## RuMnBr₅ in C2/m
r²SCAN+U+rVV10 results
density ρ: 4.90 g/cc
E_compound − E_competing phases: 22 meV per atom

## CoCl₂ (cobalt dichloride) in Pbca
GGA-PBE results
density ρ: 3.11 g/cc
atomization energy per atom: 3.16 eV atom⁻¹
measured: CoCl2 (R-3m): cohesive energy = 3.42 eV per atom (heats of formation); CoCl2 (hexagonal, R-3m): density = 3.36 g/cm³ (298 K)

## BaNaN in P6̄2m
r²SCAN results
density ρ: 5.05 g/cc
E_compound − E_competing phases: 257 meV per atom
atomization energy per atom: 2.79 eV atom⁻¹

## RhZnLa₂O₆ in P2₁/c
GGA-PBE results
density ρ: 7.04 g/cc
E_compound − E_competing phases: 3 meV per atom
atomization energy per atom: 5.64 eV atom⁻¹
electronic density of states at the Fermi level N(EF): 0.62 per eV per atom

## CuFeOF3 in C2/m
r²SCAN+U results
density ρ: 4.76 g/cc
E_compound − E_competing phases: 71 meV per atom

## TaKSe₃ in P6₃mc
r²SCAN+rVV10 results
density ρ: 5.50 g/cc
E_compound − E_competing phases: 16 meV per atom
atomization energy per atom: 4.55 eV atom⁻¹
electronic density of states at the Fermi level N(EF): 0.12 per eV per atom

## HgIBr (mercury(II) bromide iodide) in Pmmn
r²SCAN+D3 results
density ρ: 6.14 g/cc
E_compound − E_competing phases: 22 meV per atom

## Ca₂SnO₄ (calcium orthostannate) in Pbam
r²SCAN results
density ρ: 4.79 g/cc
E_compound − E_competing phases: -26 meV per atom
atomization energy per atom: 5.42 eV atom⁻¹

## K2AuAlAs2 in Ibam
r²SCAN results
density ρ: 5.04 g/cc
E_compound − E_competing phases: 107 meV per atom
atomization energy per atom: 2.95 eV atom⁻¹

## Li₃NbO₄ (lithium orthoniobate) in Cmcm
r²SCAN results
density ρ: 3.15 g/cc
E_compound − E_competing phases: 40 meV per atom
atomization energy per atom: 5.40 eV atom⁻¹

## CoCsBr₃ in P6₃/mmc
r²SCAN+U results
density ρ: 4.48 g/cc
E_compound − E_competing phases: 2 meV per atom

## CuS₂ (copper disulfide) in P3̄
r²SCAN results
density ρ: 3.92 g/cc
E_compound − E_competing phases: 121 meV per atom
atomization energy per atom: 3.34 eV atom⁻¹
electronic density of states at the Fermi level N(EF): 0.35 per eV per atom
measured: CuS2 (pyrite type, Pa-3): density = 4.24 g/cm³

## Co2Ga2O5 in C2/m
r²SCAN+U results
density ρ: 6.04 g/cc
E_compound − E_competing phases: 40 meV per atom

## La3SbSe3 in Cc
r²SCAN+rVV10 results
density ρ: 6.54 g/cc
E_compound − E_competing phases: 3 meV per atom
atomization energy per atom: 5.48 eV atom⁻¹

## CsNa2I3 in Immm
r²SCAN+rVV10 results
density ρ: 3.73 g/cc
E_compound − E_competing phases: 37 meV per atom
atomization energy per atom: 2.78 eV atom⁻¹

## CoO in P42/mmc
r²SCAN+U results
density ρ: 5.25 g/cc
measured: CoO (cubic, Fm-3m): density = 6.43 g/cm³

## Mn₃V in Fm3̄m
r²SCAN results
density ρ: 6.32 g/cc
E_compound − E_competing phases: 31 meV per atom
atomization energy per atom: 3.68 eV atom⁻¹
electronic density of states at the Fermi level N(EF): 0.83 per eV per atom

## FeTlCs₂F₆ in Fm3̄m
GGA-PBE results
density ρ: 5.13 g/cc
E_compound − E_competing phases: -10 meV per atom
atomization energy per atom: 3.94 eV atom⁻¹

## Fe₄Li₅Na₃O₁₂ in C2
r²SCAN+U results
density ρ: 3.82 g/cc
E_compound − E_competing phases: 35 meV per atom

## SrCaPd in F-43m
r²SCAN results
density ρ: 4.08 g/cc
E_compound − E_competing phases: 70 meV per atom
atomization energy per atom: 3.09 eV atom⁻¹
electronic density of states at the Fermi level N(EF): 0.28 per eV per atom

## cobalt triantimonide skutterudite
GGA-PBE results
density ρ: 7.44 g/cc
E_compound − E_competing phases: -57 meV per atom
atomization energy per atom: 3.45 eV atom⁻¹
measured: density = 7.64 g/cm³ (skutterudite, 298 K, X-ray density)

## Ni₇B₃ in P6₃mc
GGA-PBE results
density ρ: 7.98 g/cc
E_compound − E_competing phases: 13 meV per atom
atomization energy per atom: 5.47 eV atom⁻¹
electronic density of states at the Fermi level N(EF): 0.53 per eV per atom

## YHSe in P6̄m2
r²SCAN results
density ρ: 5.61 g/cc

## CsBi2CuS4 in Cmc21
r²SCAN+rVV10 results
density ρ: 5.96 g/cc
E_compound − E_competing phases: 1 meV per atom
atomization energy per atom: 3.46 eV atom⁻¹